{"formula": "gaseous RuF2(CO)2", "case": "name: dicarbonyldifluororuthenium", "xc": "ωB97M-V without VV10//ωB97X-D3(BJ)", "remark": "a ground state's spin is unsure", "dipole moment [D]": 0.85}